RuAl2 (Fddd), -0.75% uniaxial strain along [010]
functional: DFT-PBEsol
cell volume per atom: 13.6 Å³/atom

RbSe3Br (R3m, #160)
functional: LAK
cell volume per atom: 37.4 Å³/atom

ordered In0.8Al0.2N (R3m, #160)
functional: HISS
cell volume per atom: 14.1 Å³/atom

GaAlSe3 (Cc, #9)
functional: DFT-r2SCAN
cell volume per atom: 25.4 Å³/atom

KNaCd2BiAs (Imm2)
functional: PET-OMat-S (machine-learned potential)
cell volume per atom: 30.6 Å³/atom

BaLaAuTe3 (P21/m)
functional: PET-OMAD-S (machine-learned potential)
remark: doubtful: this method may have relaxed the cell to another structure than the given one
cell volume per atom: 34.6 Å³/atom

ordered Sc0.75Al0.25N (Cmmm, #65), -1.5% biaxial strain in the (001) plane
functional: DFT-PBEsol
cell volume per atom: 10.2 Å³/atom

CaNiSiGe2 (I4mm, #107)
functional: DFT-r2SCAN
cell volume per atom: 17.4 Å³/atom